Q: What does DFT-PBEsol give for Ti substituting for Al in GaAlAsSb (P3m1) (1 in 9) (remark: doubtful: the moment doesn't fit the electron count, so bands are partly filled on this k-mesh)?
A: The total magnetic moment per cell is 0.705 μ_B and the largest on-site spin moment is 0.430 μ_B.

Q: What does revPBE give for the N_O defect (site 2 of 3) in MgSiO3 (C2/m) (1 in 18)?
A: The total magnetic moment per cell is 1 μ_B and the largest on-site spin moment is 0.674 μ_B.

Q: What does DFT-PBE give for the V_F⁰ defect in LiF (I4/mmm) (under +0.5% of biaxial strain in the (001) plane, 32-atom cell)?
A: The total magnetic moment per cell is 1 μ_B and the largest on-site spin moment is 0.017 μ_B.

Task: estimate the DFT (LDA) result for a neutral Ga vacancy in GaAlS3 (R3c) (40-atom cell) (remark: doubtful: the moment doesn't fit the electron count, so bands are partly filled on this k-mesh).
Answer: total magnetic moment per cell 0.511 μ_B and largest on-site spin moment 0.041 μ_B

Q: What does DFT-PBEsol give for the Se_I defect in KI (Immm) (under -2.25% of biaxial strain in the (110) plane, 1 in 16)?
A: The total magnetic moment per cell is 1 μ_B.

Task: estimate the DFT-HSE06 result for N substituting for O (next to 1 Hf and 1 Ti) in HfGeTi2O8 (P3) (12.5% N).
Answer: total magnetic moment per cell 1 μ_B and largest on-site spin moment 0.609 μ_B

Q: What does rev-vdW-DF2 give for a neutral B vacancy (site 1 of 2) in BN (P-6m2) (48-atom cell)?
A: The total magnetic moment per cell is 2.999 μ_B and the largest on-site spin moment is 0.553 μ_B.

Q: What does DFT-r2SCAN give for the In_P⁰ defect (site 1 of 5) in In4GaP5 (Cm) (30-atom cell) (remark: doubtful)?
A: The total magnetic moment per cell is 0.124 μ_B and the largest on-site spin moment is 0.008 μ_B.

Q: What does DFT-PBEsol give for a neutral Bi-on-Tl antisite in TlBiSe2 (R-3m) (under +1.2% of biaxial strain in the (0001) plane (on the ordered crystal's own axes), 28-atom cell) (remark: doubtful)?
A: The total magnetic moment per cell is 0.163 μ_B and the largest on-site spin moment is 0.022 μ_B.

Q: What does rSCAN give for the N_O defect (next to 1 Nb and 2 Ta) in TaNbO5 (Pmc21) (1 in 20)?
A: The total magnetic moment per cell is 1 μ_B and the largest on-site spin moment is 0.538 μ_B.

Q: What does AM05 give for the Y_i⁰ defect in thortveitite-type Y2Si2O7 (33-atom cell)?
A: The total magnetic moment per cell is 0.938 μ_B and the largest on-site spin moment is 0.176 μ_B.

Task: estimate the DFT-PBEsol result for the V_W⁰ defect in W2MoCrN4 (P-3m1) (32-atom cell) (remark: doubtful: the cells may be in different spin or electronic states, so their differences needn't come from the stated change).
Answer: total magnetic moment per cell 0.248 μ_B

Q: What does DFT-PBEsol give for the Cl_O defect (next to 1 Ti and 2 Zr) in ZrTiO4 (Pmc21) (1 in 16)?
A: The total magnetic moment per cell is 1 μ_B and the largest on-site spin moment is 0.206 μ_B.

Q: What does DFT-r2SCAN give for the C_N defect in Mg4TiN4 (P-43m) (25% C)?
A: The total magnetic moment per cell is 1 μ_B and the largest on-site spin moment is 0.389 μ_B.

Q: What does DFT-PBE give for the In_As⁰ defect (site 1 of 5) in In2Ga3As5 (P1) (30-atom cell) (remark: doubtful)?
A: The total magnetic moment per cell is 0.444 μ_B and the largest on-site spin moment is 0.119 μ_B.

Q: What does DFT-PBEsol give for the Al_Ti defect in pyrochlore La2Ti2O7 (Fd-3m) (1 in 8) (remark: doubtful: the moment doesn't fit the electron count, so bands are partly filled on this k-mesh)?
A: The total magnetic moment per cell is 0.549 μ_B and the largest on-site spin moment is 0.039 μ_B.

Q: What does r2SCAN+D3(BJ)-ATM give for the V_In⁰ defect (next to 2 As and 2 P) in In4PAs2Sb (Pmm2) (32-atom cell) (remark: doubtful: the moment doesn't fit the electron count, so bands are partly filled on this k-mesh)?
A: The total magnetic moment per cell is 0.646 μ_B and the largest on-site spin moment is 0.034 μ_B.

Q: What does DFT-r2SCAN give for the Ge_As defect in RbKAs2F12 (P-1) (1 in 4)?
A: The total magnetic moment per cell is 1 μ_B and the largest on-site spin moment is 0.154 μ_B.

Q: What does revPBE give for the Cd_Li defect in LiSrTiH6 (F-43m) (1 in 4)?
A: The total magnetic moment per cell is 5 μ_B and the largest on-site spin moment is 0.662 μ_B.

Q: What does DFT-PBEsol give for the O_N defect (site 2 of 5) in GaAl4N5 (R3m) (20% O) (remark: doubtful)?
A: The total magnetic moment per cell is 0.067 μ_B and the largest on-site spin moment is 0.004 μ_B.

Task: estimate the r2SCAN+rVV10 result for the V_Te⁰ defect (site 2 of 6) in Mo2SeTe3 (P3m1) (36-atom cell).
Answer: total magnetic moment per cell 2 μ_B and largest on-site spin moment 0.615 μ_B

Q: What does PBE+D3 give for Se substituting for P (site 3 of 5) in In5GaP5Sb (P3m1) (20% Se) (remark: doubtful)?
A: The total magnetic moment per cell is 0.000 μ_B and the largest on-site spin moment is 0.000 μ_B.

Task: estimate the PBE+D3(BJ) result for the Cl_S defect (site 6 of 6) in WMo3S8 (Cm) (4.17% Cl) (remark: doubtful).
Answer: total magnetic moment per cell 0.025 μ_B and largest on-site spin moment 0.007 μ_B

Task: estimate the DFT-PBEsol result for a neutral Sc vacancy (site 1 of 2) in YSc2Al2N5 (R3m) (40-atom cell) (remark: doubtful).
Answer: total magnetic moment per cell 0.219 μ_B and largest on-site spin moment 0.100 μ_B